Simulation summary

Compound	Symmetry	Functional	Remark	Electronic density of states near the Fermi level (within about 0.2 eV) [states/eV per atom]	Spin polarisation in the vicinity of the Fermi level [%]	Maximum site-projected spin moment [Bohr magnetons]
Fe3 Mn2 Ni3	#25	DFT (PBEsol)	doubtful	1.062	12.40	2.328